According to DFT (r2SCAN), ZnTiTeO₆ (P-31c, no. 163) (at 300 K) has a force from third-order IFCs as % of that from second-order IFCs at classical thermal displacements of 13, a percentage contribution of four-phonon processes to the scattering of heat-carrying phonons of 14 and a percent of lattice heat conduction due to interband phonon tunneling of 12.
According to DFT (r2SCAN), TaO₂ (tantalum(IV) oxide) (I4₁/a, no. 88) (at 600 K) has a lattice contribution to the thermal conductivity along a within one grain of size 100 nm of 2.7 W/(m K), a lattice thermal conductivity along the b axis within a single 100 nm grain of 2.7 W/(m K) and a c-axis lattice thermal conductivity of a single 100 nm grain of 3.2 W/(m K).